[CCSD(T)//ωB97X-D3(BJ)] gas-phase dissociation Mg(allyl)2 → Mg(allyl) + allyl (remark: not checked against measurements): bond dissociation energy at 0 K = 2.23 eV
[r²SCAN with semicore states] indium zinc oxide (amorphous, 2 In per 1 Zn), In atom (bonded to 6 O at 2.09 to 2.57 Å), sample 2, generated by quenching, no defect introduced (remark: such values missed their lab check, which had only other elements; a learned potential made the glass): ¹¹⁵In quadrupolar coupling constant C_Q = -193 MHz
[DFT-HSE06] ordered Hf0.5Zr0.5O2 (#7), interstitial O, polar orthorhombic phase, Hf and Zr in alternate (001) planes, charge -1, spin 1/2, about C1 symmetry, nucleus: Hf with 8 O at 2.05 to 2.33 Å, 4.32 Å from the atom with the most spin (remark: this charge is never the stable one): N↑ − N↓ in the atom's Voronoi cell = 0.017 electrons, p contribution to the site's PAW-sphere spin magnetisation = 0.002 electrons, d contribution to the site's PAW-sphere spin magnetisation = 0.014 electrons
[r²SCAN+rVV10] a single Cu adatom on Cu(100) with In in a quarter of its top layer (remark: not checked against measurements; the adatom is metastable, as it's lower once it enters or rearranges the surface; the added element's arrangement is assumed): ΔE_hop, easy direction = 0.529 eV, barrier for replacement of a surface-layer atom by the adatom (exchange process) = 0.265 eV
[PBEsol on r²SCAN+rVV10 geometries] Al-for-Hf substitution at the (110)-plane 180° ferroelectric domain wall in o-phase (Pca2_1) Hf0.5Zr0.5O2, with the tetragonal pattern reversed and the polar layers in register, cations ordered in planes that alternate along c, charge -1, defect at (0.5, 0.5, 0) of the non-polar parent's cell, one defect per 74 Å² of wall, wall moving with oxygen crossing the cation plane (remark: not checked against measurements; depends on the cell's width; uncorrected for its images' field, which can attract the wall): barrier to the wall stepping through the defect in the more favourable direction = 0.296 eV, harder-direction activation barrier for a domain-wall step across the defect = 0.520 eV, ΔE_barrier for the DW to pass the defect, overall, easier direction = 0.456 eV, ΔE_barrier for the DW to pass the defect, overall, harder direction = 0.602 eV
[r²SCAN+rVV10] tetragonal-phase (P4mm) BaTiO3(001) with SrO-terminated SrRuO3(001) top and bottom contacts shorted together, 21 cation planes thick, ending in TiO2, cubic perovskite SrRuO3 strained to fit the film, abrupt single-domain model, at the interface that the polarization points toward (remark: not checked against measurements): interfacial Ti–Sr contact density (Ti in the film, Sr in the electrode) = 25.4 per nm², shortest Ti(film)–Sr(electrode) distance = 3.40 Å, ⟨d⟩ of Ti(film)–Sr(electrode) contacts = 3.40 Å, interfacial Ba–Sr contact density (Ba in the film, Sr in the electrode) = 6.4 per nm², shortest Ba(film)–Sr(electrode) distance = 3.97 Å, ⟨d⟩ of Ba(film)–Sr(electrode) contacts = 3.97 Å
[transition-state theory on r²SCAN+rVV10] amorphous WO3 with 4.1 OH/nm² (model of the native oxide on W), reaction OH* + BuSH → SBu* + H2O (BuSH = butanethiol), in-plane cell area 1.46 nm², pressure of the gas 10 Pa (remark: this method missed its lab check on sticking probabilities; an upper limit; from a constrained structure, not a true saddle; one patch of a glass that a learned potential made; with estimated vibrations): Arrhenius activation energy Ea with the adsorbed state as initial state, T = 250 °C = 1.39 eV, log10 of the first-order pre-exponential factor for reaction of the adsorbed species in s⁻¹ at 250 °C = 12.9, log10 of the first-order rate constant for reaction of the adsorbed species, in s⁻¹, at 250 °C = -0.4, log10 of the reactive sticking probability at 250 °C = -10.2
[ωB97X-D3(BJ)] gas-phase Al(C2H5)3···SiH2Cl2 adduct formed prior to ligand exchange to Al(C2H5)2Cl and SiH2ClCH2CH3, spin singlet: Al-C internuclear distance for the bond broken in going from reactants to products = 1.97 Å, Mayer bond index of the Al-C bond that the reaction cleaves = 1.00, Si-Cl internuclear distance for the bond broken in going from reactants to products = 2.07 Å, Mayer bond index of the Si-Cl bond that the reaction cleaves = 1.03, d(Al–Cl) for the bond formed by the reaction = 2.65 Å, aluminum-chlorine bond order from Mayer analysis for the bond that the reaction forms = 0.24
[DD-PBE0 on HSE06 geometries] β-Si3N4 (#176), N-on-Si antisite, charge 0, spin 1/2, about C1 symmetry, nucleus: Si with 4 N at 1.71 to 1.77 Å, 2.63 Å from the atom with the most spin: N↑ − N↓ in the atom's Voronoi cell = 0.014 electrons
[PBEsol (partly with r²SCAN force constants) + T-matrix] rutile SnO2, Zr atom occupying a Sn lattice site, neutral charge state (remark: not checked against measurements): resonant frequency of phonon–defect scattering = 2.5 THz
[r²SCAN on HSE06 geometries] 4H-SiC (#186), complex of a Cl atom occupying a C lattice site and a C monovacancy, 4H polytype, charge +2, spin 1/2, on the quasi-cubic site of C and the quasi-cubic site of C, about C1 symmetry, nucleus: Si with 3 C at 1.87 to 1.90 Å and 1 Si at 2.65 Å, with the most spin (remark: the isotropic part lacks core polarization): ²⁹Si isotropic hf coupling (Axx + Ayy + Azz)/3 = -262 MHz, anisotropic HF interaction constant b for ²⁹Si (defined by A∥ = a + 2b) = -31.7 MHz
[RPBE//rev-vdW-DF2] Cp adsorbed on Al/Ni-terminated NiAl(110) precovered with 3.7 I per nm², 1.64 nm² cell (remark: the same calculation in rev-vdW-DF2 missed its lab check on clean surfaces): reaction energy of formation from gaseous CH4 and gaseous H2 = 7.13 eV
[RPBE//rev-vdW-DF2] CuP2 (#14) (remark: not checked against measurements): enthalpy of formation at 298 K from solid Cu and black phosphorus (harmonic approximation) = -0.137 eV per atom
[scalar-relativistic r²SCAN] isolated system of one neutral palladium atom and one neutral tellurium atom, most stable electronic state found within the spin-unrestricted approach: Nα − Nβ at R = 0.35 Å = 2, Nα − Nβ at R = 0.4 Å = 2, Nα − Nβ at R = 0.45 Å = 2, Nα − Nβ at R = 0.6 Å = 0.00, Nα − Nβ at R = 0.7 Å = 0.00, Nα − Nβ at R = 0.8 Å = 0.00
[DFT-r2SCAN] wurtzite Al0.67Sc0.33N containing 8.33 at.% boron relative to total cations, (0001)-oriented film at -2% biaxial strain, single Al28Sc16B4N48 special quasirandom structure, monodomain (remark: not checked against measurements): C11 = 316 GPa, C12 = 164 GPa, C13 = 126 GPa, C33 = 234 GPa, C44 = 83 GPa
[r²SCAN+rVV10] SiH3(NMe2) adsorbed on α-quartz SiO2(0001) with 9.7 geminal silanols per nm², coverage 0.70 per nm², intact (remark: this method missed its lab check): adsorbate binding energy Eb (more negative = stronger binding) = -0.58 eV
[ωB97M-V//ωB97X-D3(BJ)] gaseous ScHEt2, name: diethylhydridoscandium (remark: not checked against measurements): vertical ionization energy = 8.43 eV, adiabatic ionization energy = 7.59 eV, EA (adiabatic, to the rearranged anion) = 0.35 eV, VDE (rearranged anion) = 0.71 eV
[DFT-r2SCAN] monoclinic HfO2, complex of a Sn atom occupying a Hf lattice site and an O monovacancy, global-minimum configuration found for each charge state (remark: its two charges lie on unlike sites or axes; not checked against measurements): (2+/0) CTL above the VBM = 2.24 eV, dε(+2/0)/dP, referenced to the VBM = -1 meV/GPa, d[EC − ε(+2/0)]/dP = 6 meV/GPa
[ωB97M-V//ωB97X-D3(BJ)] the gas-phase dissociative electron attachment e⁻ + ZrH2Cl2 → ZrHCl2 + H⁻ (remark: not checked against measurements): thermochemical threshold at 0 K = 2.22 eV
[HSE06 on r²SCAN geometries] low-density a-InGaZnO4 model with ρ = 5.53 g·cm⁻³, O atom (neighbours Ga at 1.90 Å (which has 4 O), Zn at 2.09 Å (4 O), In at 2.14 Å (4 O), In at 2.58 Å (6 O); 4.12 Å from the defect) at an O vacancy holding one H (charge 0; as H on metal; the missing O was bonded to 1 In, 1 Ga and 1 Zn; nearest metals Zn at 1.8 Å, In at 2.4 Å, Ga at 2.8 Å, In at 3.2 Å and Zn at 3.4 Å) (remark: a learned potential made the glass; it may ionize in a larger cell; this form is never the stable one in HSE06): s-orbital spin population in the atom's PAW sphere = 0.008 electrons, p spin population ρp inside the atom's PAW sphere = 0.044 electrons
[binary-encounter-Bethe (BEB) theory on Hartree-Fock orbitals with an ωB97M-V threshold] gaseous Fe(CO)3(OH2), name: aquatricarbonyliron (remark: not checked against measurements; Hartree-Fock's electronic state may differ from DFT's): electron-impact total ionization cross section (TICS) at 50 eV = 11.2 Å², electron-impact total ionization cross section (TICS) at 70 eV = 12.7 Å², electron-impact total ionization cross section (TICS) at 100 eV = 13.1 Å², electron-impact total ionization cross section (TICS) at 200 eV = 11.6 Å², electron-impact total ionization cross section (TICS) at 500 eV = 7.48 Å², electron-impact total ionization cross section (TICS) at 1000 eV = 4.72 Å²
[DFT-HSE06] Ge, In diffusing interstitially, path: the lowest for long-range travel, charge +1: migration energy = 1.31 eV
[LAK on r²SCAN geometries] amorphous mixed oxide of indium, gallium and zinc in the atomic proportions 5:1:6, Zn atom (bonded to 4 O at 1.97 to 2.04 Å), sample 1, generated by quenching, no defect introduced (remark: such values missed their lab check; a learned potential made the glass): ⁶⁷Zn quadrupole coupling constant (C_Q) = 11.7 MHz
[HSE06 on r²SCAN geometries] indium zinc oxide (amorphous, 1 In per 3 Zn), Zn atom (bonded to 4 O at 1.96 to 2.13 Å), sample 4, generated by quenching, no defect introduced (remark: such values missed their lab check; a learned potential made the glass): ⁶⁷Zn quadrupole coupling constant (C_Q) = 23.7 MHz
[r²SCAN+rVV10//rev-vdW-DF2] reaction TaI5(g) + 13/8 Si2Cl6(g) + 39/8 H2(g) → TaSi2(s) + 5/4 SiI4(g) + 39/4 HCl(g) (remark: this method missed its lab check, putting depositions too far uphill): electronic contribution to the reaction energy = 6.30 eV, ΔG_rxn (200 °C, each gas at 1 bar) = 3.78 eV, ΔG_rxn (300 °C, each gas at 1 bar) = 3.27 eV, ΔG_rxn (400 °C, each gas at 1 bar) = 2.76 eV
[ωB97M-V//r²SCAN+rVV10] MeSO3H adsorbed on amorphous Si2N2O with 1.7 NH2, 3.4 OH and 3.4 NH per nm², intact molecule, surface coverage 0.85 nm^-2 (remark: not checked against measurements; one small patch, and a learned potential made the glass; the surface is metastable, as it has a lower form; at best metastable, as a reacted form is lower in r2SCAN+rVV10): adsorbate binding energy Eb (more negative = stronger binding) = -1.13 eV
[LAK on r²SCAN geometries] indium gallium oxide (amorphous, 1 In per 1 Ga), O atom (bonded to 2 In and 1 Ga; 3.76 Å from the defect) at an O vacancy (charge +2; the missing O was bonded to 2 In and 1 Ga; nearest metals In at 2.2 Å, In at 2.4 Å, Ga at 2.8 Å, Ga at 3.1 Å and Ga at 3.4 Å) (remark: such values missed their lab check; a learned potential made the glass; includes a lasting rearrangement of the glass): ¹⁷O quadrupolar coupling constant C_Q = 5.24 MHz
[r²SCAN+rVV10] clean Ru(0001) surface, reaction Ru(tmm)(CO)3 → Ru(tmm)(CO)3* (between the inhibitors; Ru(tmm)(CO)3 = tricarbonyl(trimethylenemethane)ruthenium) at a full inhibitor layer of thiophene (bound by thiophene → C4H4S*; 2.5 per nm²), less one molecule per cell,, supercell area of 1.57 nm² (remark: not checked against measurements): adsorbed-product state energy with respect to the isolated reactants = -1.92 eV
[HSE06 ΔSCF on r²SCAN+rVV10 geometries] bare GaAs(110), surface As atom (bonded to 3 Ga, and to Si of the adsorbate; 0.2 Å below the adsorbate-free surface's top heavy atom) beside the adsorbed product of the step SiMe3(NMe2) → SiMe3* + NMe2*, coverage 0.74 per nm² (remark: its lab check passed, but had no case like this; the product may have lower forms): ΔBE(As 3d5/2) vs. the substrate peak = 0.21 eV
[PBEsol + defect scattering theory] TiSi (#62), Ni atom occupying a Si lattice site (remark: not checked against measurements; only the initial slope, as a whole at.% may add far less): Δρ0,avg/c in the dilute limit = 101 μΩ cm per at.%
[RPBE] Rh, Rh-vacancy-assisted migration of Rh-site Al, path: the lowest for long-range travel (remark: a rival form or path lies close; the same calculation in PBEsol missed its lab check): ΔP_min, lowest principal value of the transition-state elastic dipole tensor less the orientational average of the ground-state one (P > 0 for expansion) = 0.2 eV, middle principal value of the elastic dipole difference between the transition state and the orientational average of the ground state, positive for expansion = 0.2 eV, largest eigenvalue of ΔPij = Pij(saddle) − ⟨Pij(ground state)⟩ averaged over orientations (positive for lattice expansion) = 9.9 eV
[rev-vdW-DF2] solid Cr(C8H10)(CO)3 (C8H10 has SMILES Cc1cccc(C)c1), molecular crystal, space group P21/m, Z = 2 in the primitive cell (remark: this method missed its lab check on differences between like compounds; probably too high, as the crystal has no thermal expansion or disorder): sublimation entropy ΔS_sub at 298 K and 1 bar = 208 J/(mol K)